Task: estimate the r²SCAN+rVV10 result for a surface O atom (bonded to Si, and to W of the adsorbate; accepting an H bond from O; 0.3 Å above the adsorbate-free surface's top heavy atom) beside reacted W(NtBu)2(NMe2)2 (turned into C12H31N4W (with H from the slab, on O)) on silanol-terminated α-quartz SiO<sub>2</sub>(0001) slab (geminal SiOH: 9.7 nm⁻²) (surface coverage 0.70 nm⁻²) (remark: other products may be lower).
Answer: bond length O-Si 1.61 Å, bond length O-W (to the adsorbate) 2.12 Å and hydrogen-bond length from H to its acceptor (accepted from O) 1.79 Å

Task: estimate the r²SCAN+rVV10 result for an isolated slab with 8 metal-atom layers built from bulk P42/nmc ZrO<sub>2</sub> in the (112) orientation (orientation given for a 3.6 × 3.6 × 5.2 Å bulk cell, each surface with 3 NH in place of 3 O per 37 Å²) (remark: not checked against measurements).
Answer: surface energy (mean of both faces, relative to the crystal and free NH3 and H2O at 0 K) 3.1 J/m2, energy relative to the bulk monoclinic (P21/c) phase and free NH3 and H2O at 0 K 946.6 meV per cation, energy of the crystal that it was cut from relative to the bulk monoclinic (P21/c) phase 60.9 meV per cation and energy change from the bare film (per O replaced by NH, taking up NH3 and giving off H2O, negative if favorable) 0.868 eV